Q: What does r²SCAN+rVV10 with HSE06 band edges give for HfSe2 on WTe2 (remark: unreliable, as it has next to no gap)?
A: The conduction band lineup (HfSe2 measured from WTe2) is -1.07 eV.

Q: What does r²SCAN+rVV10 with HSE06 band edges give for a vertical WSi2N4/Mo0.5W0.5Se2 heterostructure of monolayers?
A: The conduction band lineup (WSi2N4 measured from Mo0.5W0.5Se2) is 0.686 eV.

Task: estimate the r²SCAN+rVV10 with HSE06 band edges result for ZrSe2 on HfSSe.
Answer: conduction band lineup (ZrSe2 measured from HfSSe) -0.118 eV

Q: What does r²SCAN+rVV10 with HSE06 band edges give for a vertical BiBrTe/PtTeSe heterostructure of monolayers?
A: The conduction band lineup (BiBrTe measured from PtTeSe) is -0.0639 eV.

Task: estimate the r²SCAN+rVV10 with HSE06 band edges result for ZrNI on WSSe.
Answer: conduction band lineup (ZrNI measured from WSSe) -0.903 eV

Q: What does r²SCAN+rVV10 with HSE06 band edges give for MgBr2 on SnSe?
A: The conduction band lineup (MgBr2 measured from SnSe) is 0.976 eV.

Q: What does r²SCAN+rVV10 with HSE06 band edges give for a vertical BN/In2Se3-tet heterostructure of monolayers?
A: The conduction band lineup (BN measured from In2Se3-tet) is 2.95 eV.

Q: What does r²SCAN+rVV10 with HSE06 band edges give for a vertical PtTeSe/Mo0.25W0.75Se2 heterostructure of monolayers?
A: The conduction band lineup (PtTeSe measured from Mo0.25W0.75Se2) is -0.868 eV.